Al at the (10-11)[1-210] symmetric tilt grain boundary in hcp Ru, substituting on the most open Ru site, one solute atom per 0.66 nm² by DFT-r2SCAN (remark: this method missed its lab check) -> segregation energy ΔE_seg from a bulk Ru substitutional site (negative if bound) -0.03 eV